Ba4 P1 Pt1 [C2/c, No. 15]; vdW-DF3-opt2; theoretical band gap: 0.00 eV
Sn4 Sr3 Zn2 [C2/m, No. 12]; DFT (LDA); theoretical band gap: 0.00 eV
Zr3CoNi2Al3 [P-62m], (10-10) surface, 17.6 Å film; HSE12; theoretical band gap: 0.00 eV
Ge1 S1 Se1 Sn1(100) [Pmmn, No. 59], 8.0 Å slab; HISS; theoretical band gap: 1.43 eV
ordered W0.5Mo0.5Ru3(0001) [P-3m1, No. 164], 8.6 Å slab; DFT-PBEsol; theoretical band gap: 0.00 eV
Ba1 Cl2 Eu1 H2 [Imma, No. 74]; B3PW91 (remark: doubtful); theoretical band gap: 2.43 eV
Pd2CuIn [P3m1], (11-20) surface, 8.7 Å film; DFT-HSE06; theoretical band gap: 0.00 eV
C1 K1 N1 Se1 [Pbcm, No. 57]; DFT-r2SCAN; theoretical band gap: 4.05 eV
Cl1 F2 Ge1 K1(010) [P21/m, No. 11], 8.8 Å slab; r2SCAN+D3(BJ); theoretical band gap: 4.12 eV
Ca2 Ga1 Ge1 Ir2 [P4mm, No. 99]; DFT-r2SCAN; theoretical band gap: 0.00 eV
Pb4SnTe5 [Immm]; DFT-HSE06; theoretical band gap: 0.90 eV; vs expt.: Pb0.8Sn0.2Te (alloy, Fm-3m): band gap = 0.21 eV (300 K, p-type, electrolyte contact, near-surface region, capacitance-voltage extrapolation)
Nb16 V1 Zr1 [C2/m, No. 12]; DFT-PBEsol; theoretical band gap: 0.00 eV
B4P3As [P3m1], (11-20) surface, 6.5 Å film; DFT-HSE06; theoretical band gap: 2.05 eV
Hg1 S4 Se1 Zn4(100) [Imm2, No. 44], 7.8 Å slab; HSEsol; theoretical band gap: 2.41 eV
Ge6 Ir4 La1(001) [I-42m, No. 121], 4.5 Å slab; DFT (LDA); theoretical band gap: 0.00 eV
Ge1 Pt2 Sr1 Zn1, thin (100)-oriented layer, film thickness ~9 Å, plane indexed on the ordered lattice, Ni replacing the outermost Pt atoms; HSE12s; theoretical band gap: 0.00 eV